Computed values

Measurements on unstrained P2Zn (tetragonal, P41212) find a = 5.07, c = 18.65 Å and a density of 3.51 g/cm³. With r2SCAN, we obtain for alpha-P2Zn (#96) (-0.75% uniaxial strain parallel to [001]) a unit cell dimension a of 5.069 Å, a c lattice constant of 18.30 Å, a crystal density of 3.598 g cm⁻³, a mean NN distance of 2.228 Å, a minimum first-shell distance around Zn of 2.342 Å and a longest Zn–X distance (X = first-shell neighbor) of 2.395 Å.
With HSE06+D3(BJ), we obtain for AgGaP2S4Se2 (#1) an average electron effective mass of 0.30 m_e.
Calculations on IrMo2Rh (#123) with optB88-vdW yield a volume of 15 Å³ per atom.
With MS0, we obtain for ZrNiSi4 (R-3m) an E_form of -0.3 eV/atom.